First-principles data

Calculations on the aqueous cleavage of the Si-O bond of Si(OH)2-O in the ring Si(OH)2O(Si(OH)2O)3 (a cluster model of SiO2) by water (3 further explicit waters, in pure water, associative path) with ωB97M-V/C-PCM//B3LYP-D4 (remark: this method missed its lab check) yield a ΔG‡ at 25 °C (maximum rise in G from the reactants or any prior minimum) of 90.2 kJ/mol and a log10 of the Eyring rate constant per bond (s⁻¹) in pure water at 25 °C of -3.0.
Calculations on the aqueous cleavage of the Ga-P bond of Ga(OH)2(H2O)-PH2 (a cluster model of GaP) by acid hydrolysis with H3O⁺ (3 further explicit waters, etchant at 1 mol/L, hydrolysis) with LC-ωPBE-D3(BJ)/SMD//B3LYP-D4 (remark: this method missed its lab check; the metal has fewer neighbors than in many solids, so may react far more easily than its film; the metal may hold too few waters; ωB97M-V's barriers on metals are below measured ones) yield a ΔG‡ at 25 °C (maximum rise in G from the reactants or any prior minimum) of 51.1 kJ/mol and a log10 of the reaction rate per bond in 1/s from the Eyring equation at 25 °C with 1 M etchant of 3.8.
With LC-ωPBE-D3(BJ)/SMD//B3LYP-D4, we obtain for the cleavage of the Si–N bond of the silicon nitride cluster model Si(OH)3-NH2 by H3PO4 in aqueous solution (1 further explicit water, etchant at 1 mol/L, associative path) (remark: this method missed its lab check; ωB97M-V's Si-N barriers are far below those from measured etch rates) a ΔG‡ at 25 °C (maximum rise in G from the reactants or any prior minimum) of 29.8 kJ/mol and a log10 of the reaction rate per bond in 1/s from the Eyring equation at 25 °C with 1 M etchant of 7.6.
Calculations on the oxidation of the Ge–Si bond in the SiGe cluster model GeF3-SiH3 by H2O2 in aqueous solution (3 further explicit waters, etchant at 1 mol/L, multistep oxidation) with ωB97M-V/C-PCM//B3LYP-D4 (remark: this method missed its lab check; another path, with a much lower barrier, may be taken instead; ωB97M-V's barriers for Ge and SiGe are far above those from measured etch rates) yield a ΔG‡ at 25 °C (maximum rise in G from the reactants or any prior minimum) of 66.0 kJ/mol and a log10 of the reaction rate per bond in 1/s from the Eyring equation at 25 °C with 1 M etchant of 1.2.
With ωB97M-V/C-PCM//B3LYP-D4, we obtain for aqueous Ge-H hydrolysis of the SiGe model cluster Ge(SiH3)(OH)2-H by H2O (3 further explicit waters, in pure water, associative path) (remark: this method missed its lab check; ωB97M-V's barriers for Ge and SiGe are far above those from measured etch rates) a ΔG‡ at 25 °C (maximum rise in G from the reactants or any prior minimum) of 141.1 kJ/mol and a log10 of the Eyring rate constant per bond (s⁻¹) in pure water at 25 °C of -11.9.
With PBE0-D3(BJ)/SMD//B3LYP-D4, we obtain for Si-Cl bond cleavage in SiH(SiH3)2-Cl (cluster model of halogen-etched Si) by aqueous OH⁻ (3 further explicit waters, etchant at 1 mol/L, direct path with no adduct) (remark: this method missed its lab check; rough, as its top isn't a saddle) a ΔG‡ at 25 °C (maximum rise in G from the reactants or any prior minimum) of 40.2 kJ/mol and a log10 of the reaction rate per bond in 1/s from the Eyring equation at 25 °C with 1 M etchant of 5.7.
Calculations on Si nitride Si-N bond cleavage by H3PO4 + H3O⁺ (Si(NHSiH3)2(OH)-NHSiH3 cluster, water as solvent) (3 further explicit waters, etchant at 1 mol/L, its parts already together, associative path) with ωB97M-V/C-PCM//B3LYP-D4 (remark: this method missed its lab check; ωB97M-V's Si-N barriers are far below those from measured etch rates) yield a ΔG‡ at 25 °C (maximum rise in G from the reactants or any prior minimum) of 47.3 kJ/mol and a common logarithm of the transition-state theory (TST) rate per bond per second with 1 molar pre-associated etchant at 25 °C of 4.5.
Calculations on the aqueous cleavage of the Si-B bond of SiH2(OH)-BH3⁻ (a cluster model of boron-doped silicon) by HF (3 further explicit waters, etchant at 1 mol/L, direct path with no adduct) with ωB97M-V/C-PCM//B3LYP-D4 (remark: this method missed its lab check) yield a ΔG‡ at 25 °C (maximum rise in G from the reactants or any prior minimum) of 77.2 kJ/mol and a log10 of the reaction rate per bond in 1/s from the Eyring equation at 25 °C with 1 M etchant of -0.7.